DFT results

## dried a-SiO2 with strained, exposed Si sites and 1.4 free OH/nm², reaction RuO4 → RuO4* (with its Ru=O added across a bond of the surface's Si, which opens), 1.45 nm² cell, gas at 10 Pa
transition-state theory on r2SCAN+rVV10 results
remark: this method missed its lab check on sticking probabilities; no saddle was found; one patch of a glass that a learned potential made; the product can fall back, so it assumes a further step that takes 1 s; the slab has a lower form
log10 of the net rate per site in s⁻¹ at 150 °C, ignoring competing reactions: -1.8
log10 of the net rate per site in s⁻¹ at 250 °C, ignoring competing reactions: -4.0
log10 of the net rate per site in s⁻¹ at 350 °C, ignoring competing reactions: -5.4
log10 of the net rate per site in s⁻¹ at 450 °C, ignoring competing reactions: -6.4

## bare (111) face of copper, reaction Hf(OtBu)4 → Hf(OtBu)3* + OtBu* (Hf(OtBu)4 = tetrakis(tert-butoxo)hafnium) at a full inhibitor layer of pyridine (bound by pyridine → C5H4N* + ½ H2; 4.7 per nm²), 1.48 nm² cell, gas at 10 Pa
transition-state theory on optB88-vdW//r2SCAN+rVV10 results
remark: not checked against measurements; a surface atom is drawn up, over an unknown barrier; from a constrained structure, not a true saddle; the final products' energy is unknown; with estimated vibrations
log10 of the net rate per site in s⁻¹ at 150 °C, ignoring competing reactions: -37.4
log10 of the net rate per site in s⁻¹ at 250 °C, ignoring competing reactions: -31.1
log10 of the net rate per site in s⁻¹ at 350 °C, ignoring competing reactions: -26.8

## amorphous Al2O3 surface bearing 7.2 OH groups per nm², reaction O-H* + Hf(NO3)4 → O-Hf(NO3)3* + HNO3, 1.11 nm² cell, gas at 10 Pa
transition-state theory on rev-vdW-DF2//r2SCAN+rVV10 results
remark: this method missed its lab check on sticking probabilities; includes a surface proton's move; one patch of a glass that a learned potential made; other bonds change too; the slab has a lower form
log10 of the net rate per site in s⁻¹ at 150 °C, ignoring competing reactions: 1.4
log10 of the net rate per site in s⁻¹ at 250 °C, ignoring competing reactions: 3.5
log10 of the net rate per site in s⁻¹ at 350 °C, ignoring competing reactions: 3.7
log10 of the net rate per site in s⁻¹ at 450 °C, ignoring competing reactions: 3.1

## bare Ru(0001), reaction benzaldehyde → C7H5O* + H* (by C-H scission), 1.01 nm² cell, gas at 10 Pa
transition-state theory on r2SCAN+rVV10 results
remark: this method missed its lab check on sticking probabilities; assumes that the H is carried off
log10 of the net rate per site in s⁻¹ at 150 °C, ignoring competing reactions: 4.4
log10 of the net rate per site in s⁻¹ at 250 °C, ignoring competing reactions: 4.3
log10 of the net rate per site in s⁻¹ at 350 °C, ignoring competing reactions: 4.3
log10 of the net rate per site in s⁻¹ at 450 °C, ignoring competing reactions: 4.3

## AlN(0001), with NH2 on three in four of the top Al atoms and NH3 on the rest, reaction N-H* + Ru(PhEt)(Et-chd) → N-Ru(PhEt)(Et-chd·H)* (Ru(PhEt)(Et-chd) = (1-ethyl-1,4-cyclohexadiene)(ethylbenzene)ruthenium), 1.00 nm² cell, gas at 10 Pa
transition-state theory on r2SCAN+rVV10 results
remark: this method missed its lab check on sticking probabilities; a lower path may exist; crowded by its periodic images; includes a surface proton's move; the polar slab has an unscreened field; the product can fall back, so it assumes a further step that takes 1 s; with estimated vibrations
log10 of the net rate per site in s⁻¹ at 150 °C, ignoring competing reactions: -37.3
log10 of the net rate per site in s⁻¹ at 250 °C, ignoring competing reactions: -33.4
log10 of the net rate per site in s⁻¹ at 350 °C, ignoring competing reactions: -30.8
log10 of the net rate per site in s⁻¹ at 450 °C, ignoring competing reactions: -28.8

## bare (110) face of tungsten, reaction Hf(NMe2)4 → C8H23HfN4* + H* (by C-H scission; Hf(NMe2)4 = tetrakis(dimethylamido)hafnium) at a full inhibitor layer of trichloro(propyl)silane (bound by Si(nPr)Cl3 → SiC3H7* + 3 Cl*; 1.3 per nm²), less one molecule per cell,, 1.48 nm² cell, gas at 10 Pa
transition-state theory on optB88-vdW//r2SCAN+rVV10 results
remark: not checked against measurements; the inhibitors move aside, over an unknown barrier; with estimated vibrations
log10 of the net rate per site in s⁻¹ at 150 °C, ignoring competing reactions: 4.1
log10 of the net rate per site in s⁻¹ at 250 °C, ignoring competing reactions: 4.1
log10 of the net rate per site in s⁻¹ at 350 °C, ignoring competing reactions: 4.0

## wurtzite CoO(0001) with 5.7 bridging OH per nm² (a model of native cobalt oxide), reaction Ru(tmm)(CO)3 → C7H5O3Ru* + H* (by C-H scission, and then H2O leaves to the gas; Ru(tmm)(CO)3 = tricarbonyl(trimethylenemethane)ruthenium) at a full inhibitor layer of acetic acid (bound by AcOH + OH* → C2H3O2* + H2O; 5.7 per nm²), less one molecule per cell,, 1.40 nm² cell, gas at 10 Pa
transition-state theory on r2SCAN+rVV10 results
remark: not checked against measurements; from a constrained structure, not a true saddle; the highest top is that of the by-product's leaving; the true top may be higher; with estimated vibrations
log10 of the net rate per site in s⁻¹ at 150 °C, ignoring competing reactions: -16.2
log10 of the net rate per site in s⁻¹ at 250 °C, ignoring competing reactions: -13.2
log10 of the net rate per site in s⁻¹ at 350 °C, ignoring competing reactions: -11.2

## hydroxylated m-ZrO2(-111) with 4.5 bridging OH/nm², reaction [C4H8O]H* + MoO2Cl2 → [C4H8O]MoO2Cl* + HCl at a full inhibitor layer of butanal (bound by butanal + H* → C4H9O*; 3.0 per nm²), 1.33 nm² cell, gas at 10 Pa
transition-state theory on ωB97M-V//r2SCAN+rVV10 results
remark: not checked against measurements; with estimated vibrations
log10 of the net rate per site in s⁻¹ at 250 °C, ignoring competing reactions: 4.2
log10 of the net rate per site in s⁻¹ at 400 °C, ignoring competing reactions: 4.2
log10 of the net rate per site in s⁻¹ at 550 °C, ignoring competing reactions: 4.1

## amorphous HfO2 surface bearing 6.7 OH groups per nm², reaction O-H* + MoO2Cl2 → O-MoO2Cl* + HCl at a full inhibitor layer of acetylacetone (enol) (bound by Hacac + OH* → C5H7O2* + H2O; 3.3 per nm²), less one molecule per cell,, 1.19 nm² cell, gas at 10 Pa
transition-state theory on ωB97M-V//r2SCAN+rVV10 results
remark: not checked against measurements; from a constrained structure, not a true saddle; one patch of a glass that a learned potential made; the products lie above the transition state; with estimated vibrations
log10 of the net rate per site in s⁻¹ at 250 °C, ignoring competing reactions: 4.2
log10 of the net rate per site in s⁻¹ at 400 °C, ignoring competing reactions: 4.0
log10 of the net rate per site in s⁻¹ at 550 °C, ignoring competing reactions: 3.6

## H-passivated Si(100)-2×1 with each dimer atom bonded to one H, reaction Si-H* + Mo(cht)(CO)3 → Si-Mo(CO)3(cht·H)* (Mo(cht)(CO)3 = tricarbonyl(cycloheptatriene)molybdenum), 1.18 nm² cell, gas at 10 Pa
transition-state theory on rev-vdW-DF2//r2SCAN+rVV10 results
remark: this method missed its lab check on sticking probabilities; the product can fall back, so it assumes a further step that takes 1 s
log10 of the net rate per site in s⁻¹ at 150 °C, ignoring competing reactions: -13.7
log10 of the net rate per site in s⁻¹ at 250 °C, ignoring competing reactions: -13.9
log10 of the net rate per site in s⁻¹ at 350 °C, ignoring competing reactions: -14.0
log10 of the net rate per site in s⁻¹ at 450 °C, ignoring competing reactions: -14.1

## bare TiN(100), reaction [CHO2]* + Ru(EtCp)2 → EtCp* + [CHO2]Ru(EtCp)* (Ru(EtCp)2 = bis(ethylcyclopentadienyl)ruthenium) at a full inhibitor layer of HCOOH (bound by HCOOH → CHO2* + ½ H2; 5.6 per nm²), 1.78 nm² cell, gas at 10 Pa
transition-state theory on optB88-vdW//r2SCAN+rVV10 results
remark: not checked against measurements; from a constrained structure, not a true saddle; the final products' energy is unknown; with estimated vibrations
log10 of the net rate per site in s⁻¹ at 150 °C, ignoring competing reactions: -34.3
log10 of the net rate per site in s⁻¹ at 250 °C, ignoring competing reactions: -27.9
log10 of the net rate per site in s⁻¹ at 350 °C, ignoring competing reactions: -23.6

## amorphous Si3N4 with surface densities of 4.3 NH2 and 4.3 NH per nm², reaction N-H* + Ru(dmpd)2 → N-Ru(dmpd)* + Hdmpd (Ru(dmpd)2 = bis(2,4-dimethylpentadienyl)ruthenium) at a full inhibitor layer of acetylacetone (enol) (bound by Hacac + NH2* → C5H7O2* + NH3; 3.4 per nm²), less one molecule per cell,, 1.16 nm² cell, gas at 10 Pa
transition-state theory on rev-vdW-DF2//r2SCAN+rVV10 results
remark: not checked against measurements; a higher saddle may lie on the way; its edge-sharing tetrahedra may be unusually reactive; one patch of a glass that a learned potential made; the slab has a lower form; with estimated vibrations
log10 of the net rate per site in s⁻¹ at 150 °C, ignoring competing reactions: -27.1
log10 of the net rate per site in s⁻¹ at 250 °C, ignoring competing reactions: -22.1
log10 of the net rate per site in s⁻¹ at 350 °C, ignoring competing reactions: -18.7

## bare (110) face of molybdenum, reaction [C4H10N]* + MoO2Cl2 → Cl* + [C4H10N]MoO2Cl* at a full inhibitor layer of butylamine (bound by BuNH2 → C4H10N* + ½ H2; 5.9 per nm²), 1.54 nm² cell, gas at 10 Pa
transition-state theory on r2SCAN+rVV10 results
remark: not checked against measurements; from a constrained structure, not a true saddle; other bonds change too; the adsorbed precursor is ionized, so this holds only at about one per cell; the top may be a constrained point on the way into the layer; with estimated vibrations
log10 of the net rate per site in s⁻¹ at 250 °C, ignoring competing reactions: -15.4
log10 of the net rate per site in s⁻¹ at 400 °C, ignoring competing reactions: -12.1
log10 of the net rate per site in s⁻¹ at 550 °C, ignoring competing reactions: -9.9

## Cu2O(100) with 5.6×10¹⁴ cm⁻² bridging OH (copper native oxide model), reaction O-H* + Hf(NMe2)4 → O-Hf(NMe2)3* + HNMe2 (Hf(NMe2)4 = tetrakis(dimethylamido)hafnium) at a full inhibitor layer of aniline (bound by aniline + OH* → C6H6N* + H2O; 4.2 per nm²), less one molecule per cell,, 1.43 nm² cell, gas at 10 Pa
transition-state theory on optB88-vdW//r2SCAN+rVV10 results
remark: not checked against measurements; with estimated vibrations
log10 of the net rate per site in s⁻¹ at 150 °C, ignoring competing reactions: -11.9
log10 of the net rate per site in s⁻¹ at 250 °C, ignoring competing reactions: -10.9
log10 of the net rate per site in s⁻¹ at 350 °C, ignoring competing reactions: -10.2

## amorphous Ta2O5 surface bearing 4.7 OH groups per nm², reaction C4H12NSi* + H2O → C4H13NOSi + H* at a full inhibitor layer of bis(dimethylamino)dimethylsilane (bound by SiMe2(NMe2)2 + H* → SiC4H12N* + C2H7N; 3.1 per nm²), 1.27 nm² cell, gas at 10 Pa
transition-state theory on r2SCAN+rVV10 results
remark: this method missed its lab check on layers' densities and losses; a higher saddle may lie on the way; one patch of a glass that a learned potential made; the loss may only thin the layer; the slab has a lower form; with estimated vibrations
log10 of the net rate per site in s⁻¹ at 150 °C, ignoring competing reactions: -11.2
log10 of the net rate per site in s⁻¹ at 250 °C, ignoring competing reactions: -9.1
log10 of the net rate per site in s⁻¹ at 350 °C, ignoring competing reactions: -7.6
log10 of the net rate per site in s⁻¹ at 450 °C, ignoring competing reactions: -6.5